Calculated properties

crystal & symmetry & system & functional & energy of formation [eV/atom] \\
\hline
ScZr3Cu4 & I4/mmm & I4/mmm order with 42% unlike pairs & PET-OMat-S (machine-learned potential) & -0.1 \\